{"compound": "NiTi2F9", "space_group": "P-3m1", "method": "PBEsol", "volume [Å³/atom]": 14.5}
{"compound": "Pd6BiAs", "space_group": "R-3m", "system": "+0.75% uniaxial strain along [0001]", "method": "r2SCAN", "volume [Å³/atom]": 16.5}